First-principles data

Task: estimate the HSE06 result for YTaB4 [P6/mmm] (on the lattice of YVB4).
Answer: calculated energy gap 0.0 eV

Q: What does HSE06 give for Cd3ZnS3Se [Pm]?
A: The calculated energy gap is 2.0 eV.

Q: What does HSEsol give for SnBaSeTe [No. 25]?
A: The calculated energy gap is 0.8 eV.

Task: estimate the TPSS result for InHgSe [No. 187] (on the lattice of HgAlSe).
Answer: calculated energy gap 0.0 eV

Q: What does optB86b-vdW give for InAl3N3As [R3m] (-0.75% biaxial strain in the (0001) plane)?
A: The calculated energy gap is 0.0 eV.

Task: estimate the r2SCAN result for CsNaCdO2 [C2/m].
Answer: calculated energy gap 1.9 eV

Task: estimate the r2SCAN result for CdMgSSe [No. 160].
Answer: calculated energy gap 1.9 eV

Q: What does WC give for In2ScBa [No. 123] (on the lattice of BaYIn2)?
A: The calculated energy gap is 0.0 eV.

Q: What does PBEsol give for TlK2AsF6 [No. 146]?
A: The calculated energy gap is 3.9 eV.

Task: estimate the HSE06 result for ZnLa2SiO6 [R-3].
Answer: calculated energy gap 5.7 eV

Q: What does r²SCAN0 give for BiTeF [No. 156] (+1.6% uniaxial strain along [11-20])?
A: The calculated energy gap is 2.3 eV.

Q: What does DD-RSH-CAM give for ScIn2N3 [P3m1] (+1% biaxial strain in the (0001) plane)?
A: The calculated energy gap is 1.5 eV.

Q: What does HSE06 give for BaCa2Br6 [P-31m] (+2.4% uniaxial strain along [0001])?
A: The calculated energy gap is 5.9 eV.

Task: estimate the HSE06 result for Al7P4Sb2As [P1].
Answer: calculated energy gap 1.9 eV

Task: estimate the B1WC result for NaBaLaWO6 [F-43m].
Answer: calculated energy gap 3.8 eV

Task: estimate the HSE06 result for Zn3MgNa2Rb2As4 [No. 42].
Answer: calculated energy gap 0.9 eV